{"formula": "4H-SiC", "sg": "P63mc, No. 186", "case": "H-Ga pair (H_i–Ga_Si), 4H polytype, charge -1, spin 1/2, on the quasi-cubic site of Si, about Cs symmetry, nucleus: Si with 4 C at 1.89 to 1.91 Å and 1 H at 2.00 Å, 2.0 Å from the atom with the most spin", "xc": "DD-PBE0 on HSE06 geometries", "remark": "this charge is never the stable one; the isotropic part lacks core polarization", "isotropic ²⁹Si hyperfine coupling a [MHz]": -36.9, "axial ²⁹Si hyperfine coupling b (A∥ = a + 2b) [MHz]": 0.41}
{"formula": "c-Si", "case": "Pt-In pair (Pt_Si–In_Si), charge 0, spin 1/2, about Cs symmetry, nucleus: Si with 4 Si at 2.35 to 2.36 Å, 3.76 Å from the atom with the most spin, mean of 2 alike", "xc": "r²SCAN on HSE06 geometries", "remark": "the isotropic part lacks core polarization", "isotropic ²⁹Si hyperfine coupling a [MHz]": -21.5, "axial ²⁹Si hyperfine coupling b (A∥ = a + 2b) [MHz]": -3.75}